When strontium-site yttrium in SrPd$_{4}$Si (Pmma) (1 out of 4) is calculated with r2SCAN meta-GGA, the lattice constant a is 7.834 Å, the lattice constant b is 3.837 Å, the lattice constant c is 7.035 Å, the mean distance from the doped site to its 13 nearest neighbours is 3.170 Å and the change in volume per atom is -2.173 %.
When aluminum-site zinc (site 5 of 5) in Ni$_{2}$Al$_{9}$ (P2$_{1}$/c) (1 out of 36) is calculated with r2SCAN+SOC (remark: doubtful: it includes the strain energy of another functional's geometry), the substitution energy is 0.22 eV.
We ran DFT (PBEsol) on AlSnS$_{2}$ (I4/mcm) and found that its formation energy is -0.73 eV per atom.
When ZrSe$_{2}$ (P6$_{3}$mc) is calculated with TASK, the mean electron effective mass is 0.64 electron masses.
When neutral strontium on the platinum site (4-fold site) in Sr$_{2}$Pt$_{3}$AuAs$_{4}$ (P-4m2) (40-site supercell) is calculated with r2SCAN meta-GGA, the mean outward shift of the defect site's first shell of neighbours is 0.270 Å and the largest shift of a host atom is 0.276 Å.
We ran r2SCAN+SOC on hafnium-site titanium in Hf$_{4}$AlP (I422) (1 out of 16) and found that its density of states within about 0.4 eV of the Fermi level is 0.439 states/eV per atom.
When Cu substituting for Ru in YRu2GeP (I4mm) (1 in 10) is calculated with r2SCAN+rVV10, the density of states within about 0.4 eV of the Fermi level is 0.409 states/eV per atom.
We ran DFT-LDA on Ir substituting for Nb (6-fold site) in CsSr2Nb3O10 (P4/mmm) (1 in 6) (remark: doubtful: the moment doesn't fit the electron count, so bands are partly filled on this k-mesh) and found that its net spin moment of the cell is 1.894 μB and its largest spin moment on one atom is 0.926 μB.